{"compound": "IrTi₄Al₅", "space_group": "P4/mmm", "method": "DFT (LDA)", "remark": "doubtful: it includes the strain energy of another functional's geometry", "formation energy [eV/atom]": -0.51}